Calculated properties

crystal	symmetry	system	theory	result	experiment
Zr5AlSn3	P63/mcm	-	r2SCAN meta-GGA	calculated density 7.19 g/cm^3; E_hull (compound itself excluded from the hull) -23 meV/atom; cohesive energy 5.28 eV atom⁻¹; N(EF) 0.64 per eV per atom	-
orthorhombic Ti3V	Pmmn	no spin	r2SCAN meta-GGA	calculated density 4.99 g/cm^3; cohesive energy 4.59 eV atom⁻¹; N(EF) 0.961 per eV per atom	-
rhombohedral Sm2Mn2Fe15	R-3m	-	r2SCAN meta-GGA	calculated density 7.68 g/cm^3; E_hull (compound itself excluded from the hull) 63 meV/atom; N(EF) 0.80 per eV per atom	-
cubic Mn3GeC	Pm-3m	-	r2SCAN meta-GGA	calculated density 6.48 g/cm^3; E_hull (compound itself excluded from the hull) 53 meV/atom; cohesive energy 4.33 eV atom⁻¹; N(EF) 0.67 per eV per atom	-
tetragonal Ni3P	I-4	-	r2SCAN meta-GGA	calculated density 8.08 g/cm^3; E_hull (compound itself excluded from the hull) -16 meV/atom; cohesive energy 4.77 eV atom⁻¹; N(EF) 0.53 per eV per atom	density = 7.7 g/cm³ (Fe3P type, 298 K)
CuAl5S8 thiospinel	-	-	r2SCAN meta-GGA	calculated density 3.06 g/cm^3; E_hull (compound itself excluded from the hull) -11 meV/atom; cohesive energy 4.43 eV atom⁻¹	Cu0.5Al2.5S4 (alloy, spinel, Fd-3m): density = 3.06 g/cm³ (X-ray density)
cubic Nb3Co3C	Fd-3m	-	r2SCAN meta-GGA	calculated density 8.44 g/cm^3; E_hull (compound itself excluded from the hull) 36 meV/atom; cohesive energy 6.12 eV atom⁻¹; N(EF) 0.83 per eV per atom	-
orthorhombic NaCuO2	Cmcm	-	r²SCAN+U	calculated density 3.82 g/cm^3; E_hull (compound itself excluded from the hull) 12 meV/atom	-